DFT results

Calculations on CaCu11Si [P-1] with r2SCAN+D4 yield a density of states within about 0.4 eV of the Fermi energy of 0.303 states/eV per atom.

With DFT (LDA), we obtain for CoSe [R3̄m, rhombohedral] a density of states within about 0.2 eV of the Fermi energy of 0.979 states/eV per atom and a mean carrier speed at the Fermi energy of 2.999 10⁵ m/s.